## Al(C$_{2}$H$_{5}$)(CH$_{3}$)(ads) → Al(CH$_{3}$)(ads) + C$_{2}$H$_{5}$(ads) on Al$_{3}$Ti(110) with Al termination
optB88-vdW//rev-vdW-DF2 results
remark: this method puts whole depositions too far uphill
Δ$_{r}$E for separately adsorbed species: 0.03 eV

## Si$_{2}$H$_{6}$* dissociation to 2 SiH$_{3}$* on the Si termination of CoSi$_{2}$(111)
r²SCAN+rVV10//rev-vdW-DF2 results
remark: not checked against measurements; an adsorbed state has a lower form, perhaps behind a barrier
Δ$_{r}$E for separately adsorbed species: -1.82 eV

## hydrogen-transfer step H$_{2}$O* + Me-amd* → OH* + HMe-amd* over Ni(111), HMe-amd: N,N'-dimethylacetamidine, Me-amd: N,N'-dimethylacetamidinate
rev-vdW-DF2 results
remark: not checked against measurements
Δ$_{r}$E for separately adsorbed species: -0.19 eV

## breakdown of CH$_{3}$NCH already adsorbed on tungsten (110) into CH$_{3}$N* and CH*
optB88-vdW//rev-vdW-DF2 results
remark: not checked against measurements
Δ$_{r}$E for separately adsorbed species: -1.29 eV

## reaction Al(MeCp)I* → AlI* + (MeCp)* on Al/Sc-terminated Al3Sc(111)
rev-vdW-DF2 results
remark: this method puts whole depositions too far uphill; an adsorbate has partly split
Δ$_{r}$E for separately adsorbed species: -0.42 eV

## breakdown of RuH(PF$_{2}$)$_{2}$(PF$_{3}$)$_{2}$ already adsorbed on ruthenium (0001) into RuH(PF$_{2}$)$_{2}$(PF$_{3}$)* and PF$_{3}$*
rev-vdW-DF2 results
remark: this method puts whole depositions too far uphill; a bond is so stretched that an adsorbate may be little more than its pieces
Δ$_{r}$E for separately adsorbed species: -0.39 eV

## OH/NH-terminated β-Si$_{3}$N$_{4}$(0001) (6.0 OH/nm², 6.0 NH/nm²), etch step (*N)SiF3 + HF(g) + NH3(g) → *NH + NH3(g) + SiF4(g) (HF breaking the last Si-N back bond, with NH3 as the proton's relay; once the site has reacted with 2 HF), 1.50 nm² supercell
RPBE//r²SCAN+rVV10 results
remark: not checked against measurements; the surface is metastable, as it has a lower form
ΔE (separated reactants → separated products): -1.06 eV
rxn energy (sep. reactants → sep. products, best site found): -1.16 eV
final-state energy relative to the separated reactants (products still adsorbed): -1.09 eV
ΔE$_{des}$ for removal of both gas-phase products: 0.03 eV

## dehydrated surface of amorphous SiO$_{2}$ bearing strained, exposed Si centers and 1.4 free OH groups per square nanometer, reaction SnCl4 → SnCl3* + Cl* (opening one of the surface's Si-O bonds), 1.45 nm² surface unit cell
rev-vdW-DF2//r²SCAN+rVV10 results
remark: not checked against measurements; one patch of a glass that a learned potential made; the slab has a lower form
E(adsorbed products) − E(separated reactants): -2.14 eV